crystal, case, method, remark, mean initial-state O 1s core-level shift (CLS) in binding energy vs. the same atoms without the defect [eV]
melt-quenched amorphous InGaZnO4 (quench rate 270 K/ps), "13 O atoms (those within 4 Å of the defect) at an O vacancy (charge 0; the missing O was bonded to 1 In and 2 Zn; nearest metals Zn at 1.4 Å, In at 1.7 Å, Zn at 1.8 Å, In at 3.2 Å and Zn at 3.5 Å)", r²SCAN, not checked against measurements; a learned potential made the glass; the structure isn't a minimum in HSE06, -0.03